Computed values

Compound	Symmetry	Theory	Result
tetragonal Rb$_{2}$TcI$_{5}$Br	I4mm	r2SCAN+rVV10	density of states effective mass for electrons 2.2 m_e; N$_{C}$ (300 K) 8.1e+19 per cm³; CB1–CB2 separation within the CBM spin channel 0.09 eV; effective mass of holes 0.97 m_e; m*$_{DOS}$,h 2.2 m_e; 300 K effective density of valence-band states N$_{V}$ 8.4e+19 per cm³
monoclinic AgZn$_{2}$WO$_{6}$	P2$_{1}$/c	r²SCAN	2p orbital population per O atom (occupied states) 5.0; O 2p-band center vs. VBM (occupied states) -3.24 eV
monoclinic PtV$_{2}$Te$_{6}$	C2/m	r2SCAN+rVV10	Pt 5d contribution to N(E$_{F}$) in states per eV per Pt atom 0.10; V 3d contribution to N(E$_{F}$) in states per eV per V atom 0.58; Te 5s contribution to N(E$_{F}$) in states per eV per Te atom 0.003; Te 5p contribution to N(E$_{F}$) in states per eV per Te atom 0.14
orthorhombic CaAu$_{2}$P$_{4}$	Fddd	r²SCAN	5d orbital population per Au atom (occupied states) 9.6; Au 5d-band center vs. E$_{F}$ (occupied states) -4.99 eV; 3p orbital population per P atom (occupied states) 3.6; P 3p-band center vs. E$_{F}$ (occupied states) -4.41 eV
monoclinic Ca$_{3}$Ni$_{4}$Ge$_{2}$	C2/m	r²SCAN	ΔE$_{f}$ -0.43 eV per atom
Na3Ce3ThS8	R-3m	r2SCAN+rVV10	conduction-band effective mass parallel to the ab plane 11 m_e; m$_{e}$* along c 19 m_e
orthorhombic Zr$_{3}$NiIr$_{2}$Ga$_{2}$Al	Amm2	r²SCAN	stiffness coefficient c$_{11}$ 192 GPa; stiffness coefficient c$_{12}$ 151 GPa; stiffness coefficient c$_{13}$ 151 GPa; stiffness coefficient c$_{22}$ 264 GPa; stiffness coefficient c$_{23}$ 99.1 GPa; stiffness coefficient c$_{33}$ 263 GPa
rhombohedral ZrMoC$_{2}$	R-3m	r²SCAN	Mo quadrupolar coupling constant C$_{Q}$ (absolute value) 4.04 MHz; highest Mo NQR frequency 1.21 MHz; carbon electric field gradient (V$_{zz}$) -0.41 ×10²¹ V/m²; EFG asymmetry parameter η at the C site 0.00
tetragonal Ni$_{7}$InGe$_{2}$	I4/mmm	r²SCAN	unscreened free-carrier plasma energy ħω_p 3.67 eV; smallest eigenvalue of the unscreened plasma frequency tensor 3.45 eV; lowest plasmon energy 14.75 eV; Q$_{LSP}$ (−ε′/ε″) at 633 nm 0.48; solar absorptance at zero transmittance 37 %; fraction of daylight transmitted by a 10-nm-thick film 30 %
rhombohedral Sr$_{2}$CaPd$_{9}$	R-3m	r²SCAN	volume-normalized absorption cross section of a small nanosphere in water (400–700 nm) 21 μm²/μm³; volume-normalized absorption cross section of a small nanosphere in water (700–1350 nm) 5.3 μm²/μm³
orthorhombic Ca$_{7}$CrN$_{6}$	Pbcn	HSE06	computed E$_{g}$ (direct) 1.77 eV
YCuGa4	Cmcm	r²SCAN	Fermi-level density of states 0.31 per eV per atom
KCaBr2Cl	Cmcm	r2SCAN+rVV10	electron effective mass along [100] 0.44 m_e; electron m* (∥ b) 0.92 m_e; m$_{e}$* along c 1.8 m_e
AgPtO2	P2/m	r²SCAN	energy above hull (E$_{hull}$) 23 meV/atom; crystal binding energy relative to isolated atoms 4.02 eV per atom; calculated density 10.24 g/cc; E$_{form}$ (SOC) -0.467 eV per atom
Cr(OH)F	P212121	r2SCAN+U	cell volume per atom 9.7 Å³/atom
orthorhombic Y$_{4}$AuS$_{2}$	Cmcm	r²SCAN	Fermi-level density of states g(E$_{F}$) in the presence of SOC 0.44 per eV per atom
monoclinic Mg$_{7}$Bi$_{5}$	C2/m	r2SCAN+rVV10	average QTAIM charge of Mg 1.52 e; average QTAIM charge of Bi -2.12 e
rhombohedral Rb$_{3}$Cr(OH)$_{6}$	R-3c	r2SCAN+U	average QTAIM charge of Rb 0.87 e; average QTAIM charge of Cr 1.89 e; average QTAIM charge of O -1.26 e; average QTAIM charge of H 0.51 e
Na4S5U	I4/m	r2SCAN shifted to the HSE06 gap + SOC	RI (long-wavelength limit) 2.37; ε$_{∞}$ 5.62; refractive index at 589 nm 2.98; static electronic birefringence 0.019; optical birefringence at 589 nm 0.947; photon energy at which the direct absorption coefficient reaches 1 μm⁻¹ 1.99 eV
orthorhombic LaAuInGa$_{2}$	Imm2	r²SCAN	volume-normalized absorption cross section of a small nanosphere in water (400–700 nm) 13 μm²/μm³; volume-normalized absorption cross section of a small nanosphere in water (700–1350 nm) 4.1 μm²/μm³
trigonal NdTbO$_{2}$(CN$_{2}$)	P3m1	r2SCAN shifted to the HSE06 gap	refractive index for 589 nm light polarised normal to the c axis 1.88; index of refraction along c at a wavelength of 589 nm 2.22
monoclinic Yb$_{2}$ZnOsO$_{6}$	C2/m	r²SCAN	Yb 5d contribution to N(E$_{F}$) in states per eV per Yb atom 0.040; Yb 4f contribution to N(E$_{F}$) in states per eV per Yb atom 4.46; Zn 3d contribution to N(E$_{F}$) in states per eV per Zn atom 0.004; Os 5d contribution to N(E$_{F}$) in states per eV per Os atom 0.35; O 2p contribution to N(E$_{F}$) in states per eV per O atom 0.050
Ca2PdP3	Fmmm	r²SCAN	reflectivity (450 nm) 42 %; reflectivity (550 nm) 38 %; reflectivity (633 nm) 36 %; reflectivity (650 nm) 37 %
monoclinic Na$_{3}$CrTi$_{2}$S$_{6}$	C2/m	r²SCAN	NN Cr–S separation 2.43 Å; NN Ti–S separation 2.47 Å; NN Na–S separation 2.80 Å
orthorhombic ThTeS	Pnma	HSE06	computed E$_{g}$ (direct) 0.71 eV; computed energy gap including spin-orbit interaction 0.46 eV; computed minimum direct band gap with spin-orbit coupling 0.46 eV
monoclinic PtN$_{2}$Se$_{2}$	C2/m	r2SCAN+rVV10	stiffness coefficient c$_{46}$ 1.2 GPa
β-RhBi$_{2}$	-	r2SCAN+rVV10	stiffness coefficient c$_{11}$ 60.1 GPa; stiffness coefficient c$_{12}$ 29.4 GPa; stiffness coefficient c$_{13}$ 28.3 GPa; stiffness coefficient c$_{22}$ 106 GPa; stiffness coefficient c$_{23}$ 35.9 GPa; stiffness coefficient c$_{33}$ 110 GPa
UCoSbH2	P63/mmc	r²SCAN	ΔE$_{f}$ -0.40 eV per atom
triclinic Ca$_{3}$W$_{3}$N$_{5}$	P-1	r²SCAN	shear modulus μ 51.2 GPa; Young's modulus of elasticity 134 GPa; Poisson's ratio (μ) 0.31; calculated density 7.50 g/cc; bulk modulus (K) 114 GPa; universal anisotropy index A^U 0.60
rhombohedral Sc$_{4}$PtAgAu$_{2}$	R-3m	r²SCAN	volume-normalized absorption cross section of a small nanosphere in water (400–700 nm) 28 μm²/μm³; volume-normalized absorption cross section of a small nanosphere in water (700–1350 nm) 7.2 μm²/μm³
monoclinic CaBr$_{2}$·2H$_{2}$O	C2/m	r2SCAN+rVV10	O quadrupolar coupling constant C$_{Q}$ (absolute value) 9.31 MHz; highest O NQR frequency 2.57 MHz; hydrogen electric field gradient (V$_{zz}$) 3.86 ×10²¹ V/m²; EFG asymmetry parameter η at the H site 0.13; H quadrupolar coupling constant C$_{Q}$ (absolute value) 0.267 MHz; highest H NQR frequency 0.209 MHz
Sr5Sn2Bi2	Cmce	r2SCAN+rVV10	⟨V$_{Bader}$⟩(Sr) 22.6 Å3; ⟨V$_{Bader}$⟩(Sn) 50.8 Å3; ⟨V$_{Bader}$⟩(Bi) 59.0 Å3